First-principles data

rev-vdW-DF2 gives the band of the scissor of NH2 bonded to Si (6 modes per cell) at the reacting site before the step N-H* + HfCl4 → N-HfCl3* + HCl on β-Si₃N₄(10-10) with 4.5 NH₂/nm² and 4.5 NH/nm² (cell area 1.3 nm²) (remark: such values missed their lab check in r2SCAN+rVV10) a harmonic wavenumber (intensity-weighted mean) of 1538 cm-1.
r2SCAN+rVV10 predicts that the band of the rock of CH3 bonded to N (the highest in wavenumber of 3 such; 3 modes per cell) at the reacting site before the step O-Mo(NMe2)3* → O-MoH(NMe2)2* + MeN=CH2 (earlier: Mo(NMe2)4 binds at O-H and loses NMe2 as HNMe2) on (101) surface of α-cristobalite SiO₂ with 4.9 Q³ silanols/nm² (cell area 1.6 nm²) (remark: such values missed their lab check in r2SCAN+rVV10) has a harmonic wavenumber (intensity-weighted mean) of 1256 cm-1.
DFT (r2SCAN) gives the N(O) defect in MgO (magnesium oxide) (charge +4, Cs symmetry, local vibrational mode: the highest of 4) (remark: its lab check passed, but had no case like this) a harmonic wavenumber of 980 cm-1 and a harmonic wavenumber (¹⁵N in place of ¹⁴N at the defect's N) of 961 cm-1.
rev-vdW-DF2 predicts that the band of the symmetric C-H stretch of CH3 bonded to C (one mode per cell) at the reacting site after the step AlMe2(OiPr) → AlMe(OiPr)* + Me* on Ru(0001) (clean) (cell area 1.0 nm²) (remark: such values missed their lab check in r2SCAN+rVV10; the product may have lower forms) has a harmonic wavenumber of 2940 cm-1.